AsSbS3, nanosheet
functional: DFT-PBEsol
average two-dimensional elastic modulus E_2D: 77.95 N/m

tetragonal CoPt4Ni3 (P4mm)
functional: DFT-r2SCAN
average DOS within approximately ±0.2 eV of the Fermi level: 1.019 states/eV per atom
spin polarization near the Fermi level: -63.81 %
largest local magnetic moment (spin contribution): 2.081 Bohr magnetons

trigonal Zr3Mo2AlN6 (P3m1)
functional: DFT-PBEsol
E_form: -1.08 eV per atom

cubic SnHg3Hf4O12 (Im-3)
functional: HSE06@PBE
calculated E_g (direct): 3.966 eV

hexagonal NbMoSe2S2 (P-6m2)
functional: PBE+D3(BJ)
ρ: 5.940 g/cm³
mean nearest-neighbor separation: 2.486 angstrom
cell length a: 3.283 angstrom
unit-cell parameter c: 24.61 angstrom

orthorhombic SnSe (Pnma), sheared by +1.2% between the [001] and [100] axes
functional: rVV10
frequency of the lowest Γ-point optical mode (negative values denote imaginary frequencies): 23.73 cm^-1

cubic TlAlO2 (Fd-3m)
functional: DFT-PBEsol
ρ: 6.829 g/cm³
mean nearest-neighbor separation: 2.129 angstrom
cell length a: 8.002 angstrom
average distance from the Tl site to its 20 nearest neighbors: 3.376 angstrom

monoclinic MgZnO2 (Pm), sheared by +1.5% between the [001] and [010] axes
functional: DFT-PBEsol
frequency of the lowest Γ-point optical mode (negative values denote imaginary frequencies): 81.34 cm^-1
average high-frequency dielectric constant: 3.876
n_∞ (orientational average): 1.969